Computed values

* ordered Ag2Sn0.5Si0.5STe2 [Cm, No. 8], uniaxial strain ∥ [010]: +2.4%: PBEsol cell volume per atom 27.5 Å^3/atom